Calculated properties

Compound, Space group, System, Theory, Remark, Substitution energy E_sub [eV]
SrLaAlO4, "I4mm, no. 107", "Al-site Pb, 1 out of 5", PET-OMat-S+D3(BJ) (machine-learned potential), -, 8.4
NbWS3Te, "P3m1, no. 156", "Nb-site Ta, 1 out of 4", SevenNet-l3i5 (machine-learned potential), doubtful: it includes the strain energy of another functional's geometry, 0.0
ordered Ge0.7Si0.3, "Cm, no. 8", "Si-site As (site 2 of 3), 1 out of 9", DFT (PBEsol), doubtful: it includes the strain energy of another functional's geometry, 0.6
TaMoCo6, "P4/mmm, no. 123", "Mo-site Re, 1 out of 4", PET-OMat-S (machine-learned potential), -, 0.3
ordered In0.5Ga0.5Se, -, "In-site Hg in a sheet, 1 out of 8", r2SCAN meta-GGA, -, 1.5
Cd3SeTe2, P3m1, "I substituting for Se (site 1 of 2), 1 in 6", MACE-MPA-0 (machine-learned potential), -, 0.3
MoSi2C3, "P3m1, no. 156", "Si-site Al (site 2 of 4), 1 out of 16", DFT (PBE), -, 0.9
cubic CaF2, -, "F-site O, 1 out of 32", r2SCAN+rVV10, -, 4.9
Ga2AlAs3, P63mc, "In substituting for Ga (site 2 of 2), 1 in 12", SevenNet-0 (machine-learned potential), -, 0.3
chalcopyrite LiInTe2, -, "In-site Sn, 1 out of 8", DFT (PBE), doubtful: it includes the strain energy of another functional's geometry, 1.1
ordered CdSe0.75S0.25, "P-43m, no. 215", "Cd-site In, 1 out of 16", r2SCAN+D4, doubtful: it includes the strain energy of another functional's geometry, 0.8
Ga3AsSb2, P3m1, "Se substituting for Sb (site 2 of 2), 1 in 8", PET-MAD-S 1.6 (machine-learned potential), -, -0.3
ordered Ge2.5Si0.5N4, "R-3m, no. 166", "Ge-site Bi (4-fold site), 1 out of 10", MACE-MPA-0 (machine-learned potential), -, 3.1
SnSiGe2, R3m, "B substituting for Si (site 2 of 2), 1 in 8", DFT-LDA, doubtful: it includes the strain energy of another functional's geometry, 1.2
ordered ZnS0.8Te0.2, "Cm, no. 8", "S-site P (site 2 of 4), 1 out of 12", AM05, doubtful: it includes the strain energy of another functional's geometry, 1.9
ScNi2, "Fd-3m, no. 227", "Ni-site Cu, 1 out of 16", MACE-MPA-0 (machine-learned potential), -, 0.4
SnSi2Ge3, Pmn21, "B substituting for Si (site 1 of 2), 1 in 8", PET-OMat-S (machine-learned potential), -, 0.8
BiSb5Te6, "P3m1, no. 156", "Sb-site Pb (site 3 of 5), 1 out of 15", PET-OMAD-S+D3(BJ) (machine-learned potential), -, -0.4
Hf5C2N3, "C2/m, no. 12", "N-site O (site 2 of 2), 1 out of 9", rSCAN, doubtful: it includes the strain energy of another functional's geometry, -1.5
Nb3HfO8, "Immm, no. 71", "O-site F (site 3 of 5), 1 out of 16", r2SCAN meta-GGA, -, 0.3
NbWS4, P-6m2, "Sb substituting for Nb, 1 in 4", PBE+D3(BJ), -, 4.7
rock salt AlN, -, "Al-site Ga, 1 out of 16", DFT (PBEsol), -, 2.7
Ge2InSbTe5, "P3m1, no. 156", "Te-site I (site 3 of 5), 1 out of 20", rVV10, -, -0.5
GaAlO3, "R-3, no. 148", "Al-site Pb, 1 out of 8", DFT (PBE), -, 7.7
chalcopyrite AgAlSe2, -, "Al-site Hg, 1 out of 8", DFT (PBE), -, 2.5
Li3TlTe3, "Pm-3m, no. 221", "Tl-site Hg, 1 out of 4", r2SCAN meta-GGA, doubtful, 0.3
Ga3Al3As3SbP2, P31m, "Si substituting for Ga, 1 in 9", WC, doubtful: it includes the strain energy of another functional's geometry, 1.2
GaP, "I-4m2, no. 119", "Ga-site Sn, +2.4% biaxial strain in the (001) plane, 1/16 doping", DFT-LDA, doubtful: it includes the strain energy of another functional's geometry, 1.7
CuCr2Se4, "I41/amd, no. 141", "Cu-site Ag, 1 out of 4", DFT (PBEsol), -, 0.5
ordered GaP0.5Sb0.5, "P3m1, no. 156", "Ga-site Mg (next to 3 P and 1 Sb), 1 out of 18", r2SCAN meta-GGA, -, -0.7
Si5C3Ge2, "Cm, no. 8", "Si-site P (site 5 of 5), 1 out of 15", PET-MAD-S 1.6 (machine-learned potential), -, 0.1
ordered Sc0.5In0.25Ga0.25N, "I4/mmm, no. 139", "Ga-site Co, 1 out of 4", DFT (PBE), -, 1.1